Computed values

| Crystal | Space group | Method | Result |
|---|---|---|---|
| BaPtSn4 | Cmcm | r²SCAN | DOS at the Fermi level (SOC included) 0.45 per eV per atom |
| B2EuO6Y | R-3, No. 148 | r²SCAN shifted to the HSE06 gap | E_onset (direct absorption, α = 1/μm) 3.09 eV; calculated offset of the absorption onset above the band gap 0.07 eV; E_onset (direct absorption, α = 10/μm) 3.23 eV; α_dir(589 nm) 0.00 per μm; maximum theoretical PV efficiency for a 0.5-micrometer-thick absorber (direct absorption only) 3.5 % |